Task: estimate the r2SCAN result for a Zn atom (neighbours O at 1.82, 1.87 and 1.99 Å; nearest metal Zn at 2.90 Å; 2.66 Å from the defect) at interstitial H (charge +1; as a hydroxyl; nearest metals Zn at 2.3 Å, In at 2.6 Å, Ga at 2.6 Å, Zn at 2.7 Å and In at 3.0 Å) in amorphous InGaZnO4 (cooled at 270 K/ps) (remark: such values missed their lab check; a learned potential made the glass).
Answer: ⁶⁷Zn quadrupolar coupling constant C_Q 52.2 MHz and asymmetry parameter η of the electric field gradient tensor 0.68

Q: What does transition-state theory on r²SCAN+rVV10 give for the reaction [C4H9S]* + WCl5 → Cl* + [C4H9S]WCl4 at a full inhibitor layer of butanethiol (bound by BuSH → C4H9S* + ½ H2; 5.6 per nm²), less one molecule per cell, on bare TiN(100) slab (1.78 nm² cell, gas at 10 Pa) (remark: not checked against measurements; from a constrained structure, not a true saddle; in the adsorbed product the ligand only bridges to the surface; its electronic state is in doubt; other bonds change too; the reference layer relaxed to a lower form; the top may be a constrained point on the way into the layer; with estimated vibrations)?
A: The log10 of the net rate per site in s⁻¹ at 250 °C, for this reaction in the absence of competing ones is -2.5, the log10 of the net rate per site in s⁻¹ at 400 °C, for this reaction in the absence of competing ones is -2.2 and the log10 of the net rate per site in s⁻¹ at 550 °C, for this reaction in the absence of competing ones is -2.0.

Q: What does r2SCAN give for InGaZnO4 (R3m) with Ge on 6.25% of the Ga sites (7.7×10²⁰ cm⁻³) (crystal with Ga and Zn in separate layers, periodic array of neutral dopants, at the undoped r2SCAN lattice, no spin-orbit coupling) (remark: not checked against measurements)?
A: The band velocity at EF normalised to the undoped value after correction for band folding by the dopant array is 1.01, the Fermi-surface spectral weight of the unfolded band is 98 %, the Ge character of the band at the Fermi surface is 2.1 % and the host band weight on the substitution site before doping (at the Fermi surface) is 1.0 %.

Task: estimate the ωB97M-V//ωB97X-D3(BJ) result for the reaction AuCl₂(g) → AuCl(g) + Cl(g) (remark: not checked against measurements).
Answer: BDE at 0 K 2.35 eV

Q: What does LDA give for Al-doped, O-deficient Pca2_1 Hf₀.₅Zr₀.₅O₂ with Al on 6.25% of cation sites and O vacancies on 1.56% (charge-compensating) plus 3.12% (uncompensated) of the O sites (stress-free, one quasi-random Hf15Zr15Al2O61 cell) (remark: not checked against measurements)?
A: The mean static dielectric constant at fixed strain is 23.7, the mean optical dielectric constant is 5.73, the static dielectric constant for E ∥ a (long axis), clamped cell is 20.7, the ε22(0), electronic plus ionic, at fixed strain is 25.5 and the low-frequency dielectric constant along [001], the polar axis, at constant strain is 25.0.

Task: estimate the a mean-field microkinetic model on RPBE//rev-vdW-DF2 (worse than guessing on published processes) result for thermal ALD of Ru on Ru(0001) from Ru(PhEt)(chd), then NH3, then H2 (doses: 10 Pa for 2 s then 100 Pa for 10 s then 100 Pa for 10 s, with 5 s purges, PhEt: ethylbenzene, chd: 1,3-cyclohexadiene) (remark: this model missed its lab check; the model has no sink for the precursor's carbon, so any that stays limits growth; no growth of Ru; that may be false, as this functional puts deposition too far uphill).
Answer: net Ru atom uptake per ALD cycle at 100 °C 0.00 atoms/nm², net Ru atom uptake per ALD cycle at 200 °C 0.00 atoms/nm², net Ru atom uptake per ALD cycle at 300 °C 0.00 atoms/nm² and net Ru atom uptake per ALD cycle at 400 °C 0.00 atoms/nm²

Q: What does ωB97M-V/C-PCM//B3LYP-D4 give for HF₂⁻ attack in water that cleaves the Ge–O bond of Ge(OH)₃-OSiH₃ (a molecular model of SiGe oxide) (3 further explicit waters, etchant at 1 mol/L, an alternative to the lowest path found, associative path) (remark: this method missed its lab check; the vibrations don't confirm a saddle)?
A: The Gibbs free energy of activation ΔG‡ at 25 °C for the greatest climb from the reactants or any previously reached minimum is 28.2 kJ/mol.

Task: estimate the PBEsol + Boltzmann transport with a constant mean free path result for La11Ni4In9 [Cmmm] (r2SCAN structure, axes c < a < b) (remark: not checked against measurements).
Answer: [ρ(B) − ρ(0)]/ρ(0) (orbital, B ⊥ J, mean of three axes, Bλ = 100 T nm) 6.3 %, [ρ(B) − ρ(0)]/ρ(0) (orbital, B ⊥ J, mean of three axes, Bλ = 1000 T nm) 130 %, relative resistivity change from orbital motion in a longitudinal magnetic field, averaged over three axes at Bℓ = 100 T nm 2.7 % and relative resistivity change from orbital motion in a longitudinal magnetic field, averaged over three axes at Bℓ = 1000 T nm 29 %